DFT results

r2SCAN with semicore states gives a Ga atom (bonded to 4 O at 1.81 to 1.88 Å) in reduced-density amorphous InGaZnO₄ (ρ = 4.75 g cm⁻³) (non-defective cell, melt-quench realization 3) (remark: such values missed their lab check; a learned potential made the glass; the sign means little, as η is near 1) a quadrupole coupling C_Q of ⁷¹Ga of -9.6 MHz. r2SCAN meta-GGA predicts that a Ga atom (with a share of the trapped electrons; neighbours O at 1.95, 1.97, 1.98 and 2.21 Å; nearest metal Ga at 2.51 Å; 3.36 Å from the defect) at interstitial H (charge -1; as a hydroxyl; nearest metals Ga at 2.4 Å, Ga at 2.6 Å, Ga at 2.7 Å, Ga at 2.8 Å and Ga at 2.9 Å) in am-Ga₂O₃ (remark: such values missed their lab check; a learned potential made the glass; metals trap two of the electrons, and in HSE06 such forms are almost never as stable as charge +1; includes a lasting rearrangement of the glass) has a quadrupole coupling C_Q of ⁷¹Ga of -17.7 MHz and a field-gradient asymmetry η of 0.37. r2SCAN meta-GGA predicts that a Ga atom (bonded to 5 O; 3.86 Å from the defect) at an O vacancy (charge +2; the missing O was bonded to 4 In; nearest metals In at 2.1 Å, In at 2.2 Å, In at 2.5 Å, In at 2.7 Å and Ga at 3.7 Å) in amorphous indium-gallium oxide (1:1 In:Ga) (remark: such values missed their lab check; a learned potential made the glass) has a quadrupole coupling C_Q of ⁷¹Ga of -13.1 MHz and a field-gradient asymmetry η of 0.58. r2SCAN meta-GGA gives a Ga atom (bonded to 4 O; 3.58 Å from the defect) at interstitial H (charge -1; as H on metal; nearest metals Zn at 1.7 Å, Zn at 1.8 Å, Ga at 2.5 Å, Zn at 3.1 Å and Ga at 3.3 Å) in amorphous gallium-zinc oxide (1:1 Ga:Zn) (remark: such values missed their lab check; a learned potential made the glass; usually not the lowest form at this charge) a quadrupole coupling C_Q of ⁷¹Ga of 12.8 MHz and a field-gradient asymmetry η of 0.88.